| Crystal | Symmetry | Case | Functional | Remark | Result |
|---|---|---|---|---|---|
| Pt₂RhZn | I4/mmm | (1 0 0) face, film thickness 3.8 Å | DFT-r2SCAN | - | specific surface energy 2.01 J m-2 |
| Fe₂W Laves phase | - | substitutional Hf on the W site (Hf_W), 8.33% Hf doping | DFT-PBEsol | doubtful: the average over energy may be far from the value at the Fermi level itself, and can even change the other way | average DOS within approximately ±0.4 eV of the Fermi level 1.198 states/eV per atom; spin polarisation of the electronic states near the Fermi level 6.05 % |
| Al₃Si₂Y₂ | C2/m | (0 0 1) face, film thickness 6.4 Å | DFT-r2SCAN | - | specific surface energy 1.22 J m-2 |
| I₂PdSe | P1̄ | (0 1 0) face, film thickness 12.8 Å | DFT-PBEsol | - | specific surface energy 0.43 J m-2 |
| Co₃SnTa₂ | P6₃/mmc | - | PET-OMat-S (machine-learned potential) | - | V/N 14.4 Å³/atom |
| BaN₂Zr | P4/nmm | (1 0 0) face, film thickness 4.1 Å | HLE17 | - | ionization potential 3.37 eV |
| Ge₄PbSi₃Sn₈ | Pm | - | DFT-PBEsol | - | mean bond length at the Si site for 4-fold coordination 2.580 Å; mean bond length at the Pb site for 4-fold coordination 2.766 Å |
| Ca₂O₄Zr | Pbam | (1 0 0) face, film thickness 14.2 Å | HISS | doubtful: it includes the strain energy of another functional's geometry | specific surface energy 1.54 J m-2 |
| ordered AlP₀.₆As₀.₄ | C2 | neutral vacancy on the As sublattice (V_As), 30-atom supercell | DFT-PBEsol | - | total magnetic moment per cell 1 μB; maximum local spin moment 0.065 μB |
| F₆InNi | R3̄ | (101̄0) face, film thickness 5.8 Å | DFT-r2SCAN | - | mean nearest-neighbour (NN) spacing 1.869 Å; film thickness t from the outermost nuclear positions 6.367 Å; smallest interatomic separation 1.708 Å |
| TiV3O6 | R3m | neutral C interstitial, 30-atom cell | DFT-r2SCAN | - | largest displacement magnitude among host-lattice atoms 0.782 Å |
| Al3B5N5P3 | Cm | sheet, 2 layers | r2SCAN+D3(BJ) | doubtful | ionization potential 4.92 eV |
| CdSnCl6 | R-3 | neutral Sn interstitial, 32-atom cell | DFT-PBEsol | - | calculated ε(lowest unoccupied) − ε(highest occupied) 0.878 eV |
| Hf2Ti2BiSb | I4mm | (100) surface, 7.9 Å film | DFT-HSE06 | doubtful: it includes the strain energy of another functional's geometry | specific surface energy 1.67 J m-2 |
| ordered Ga₀.₆Al₀.₄P₀.₈Sb₀.₂ | Imm2 | (0 1 0) face, film thickness 7.9 Å | DFT (LDA) | - | calculated E_gap 0.54 eV |
| P₂Rh₅SnY | P4/mmm | substitutional Ga on the Sn site (Ga_Sn), 1 out of 4 | DFT-PBEsol | - | average DOS within approximately ±0.4 eV of the Fermi level 0.474 states/eV per atom |
| CoNiCuAl3 | P4mm | - | DFT-r2SCAN | - | magnetic moment 0.09 μB/atom |
| ScSeS | C2/m | - | DFT-HSE06 | - | calculated E_gap 0.93 eV |
| Ti3WRu2 | P4/mmm | - | optB86b-vdW | doubtful: it includes the strain energy of another functional's geometry | enthalpy of formation -0.50 eV atom⁻¹ |
| V2Pt9Zn | P4/mmm | - | PBEsol+DMFT | - | largest paramagnetic-state d-shell local moment at long times 0.948 μB; max. d-shell μ_inst 2.054 μB |
| ZnPbSe2 | P4/mmm | - | optB88-vdW | - | average DOS within approximately ±0.4 eV of the Fermi level 0.240 states/eV per atom |
| Al₆Cu₂NiPt | P3m1 | substitutional In on the Al site (In_Al) (site 6 of 6), 1 out of 24 | r2SCAN+rVV10+SOC | doubtful: it includes the strain energy of another functional's geometry | energy of substitution 0.75 eV |
| B₂MnRh₅Sc₂ | P4/mbm | substitutional Co on the Mn site (Co_Mn), 1 out of 4 | optPBE-vdW | not the ground state | average DOS within approximately ±0.4 eV of the Fermi level 0.497 states/eV per atom; spin polarisation of the electronic states near the Fermi level 9.73 %; total magnetic moment per cell 14.59 μB; maximum local spin moment 3.658 μB |
| EuFe₂P₂ | I4/mmm | (1 0 1) face, film thickness 3.5 Å | DFT-PBEsol | - | mean nearest-neighbour (NN) spacing 2.323 Å; film thickness t from the outermost nuclear positions 2.624 Å; smallest interatomic separation 2.176 Å |
| Au7Al5 | C2/m | - | DFT-r2SCAN | - | lattice constant a 13.46 Å; lattice constant b 3.296 Å; lattice parameter c 10.55 Å |
| Co₂MgNb | P4/mmm | (1 1 0) face, film thickness 8.6 Å | DFT-HSE06 | doubtful: it includes the strain energy of another functional's geometry | specific surface energy 2.02 J m-2 |
| Pt₂Ti | - | (010) slab, approx. thickness 8 Å, Pd instead of the outermost Pt | DFT-PBEsol | - | work function 4.39 eV |
| In5Ga3Te8 | I4/mmm | neutral Te-on-Ga antisite (site 1 of 2), 32-atom cell | DFT (LDA) | - | average DOS within approximately ±0.4 eV of the Fermi level 0.412 states/eV per atom |
| Mg5ZnO6 | P4/mmm | In substituting for Zn, 1 in 4 | DFT-HSE06 | - | calculated largest eigenvalue gap in the neighborhood of the Fermi level 3.756 eV; calculated ε(lowest unoccupied) − ε(highest occupied) 0.000 eV |
| Sb₂Sr₂Zn | Ibam | substitutional Sn on the Sb site (Sn_Sb), 1 out of 12 | DFT-HSE06 | - | calculated ε(lowest unoccupied) − ε(highest occupied) 0.000 eV |
| Li₈O₆Pt | R3̄ | substitutional N on the O site (N_O), 16.7% N doping | WC | - | total magnetic moment per cell 1 μB; maximum local spin moment 0.616 μB |
| ScRuSi | P-62m | - | DFT-HSE06 | - | average DOS within approximately ±0.2 eV of the Fermi level 0.133 states/eV per atom |